As2Pb3Te6 (space group R-3m) by r²SCAN+rVV10 => electron effective mass m* 0.42 m_0
Cs4Fe2O5 (space group C2/c) by r²SCAN+U => average volume per atom 22.6 Å^3/atom
Ti5VC3 (space group C2/m) by r2SCAN => average Bader volume of Ti 11.5 Å3, average Bader volume of V 13.9 Å3, average Bader volume of C 14.5 Å3
La2ScRh4Ga3 (space group P-4m2) by r2SCAN => imaginary part of the interband dielectric function at 3 eV 16, imaginary part of the interband dielectric function at 5 eV 7.5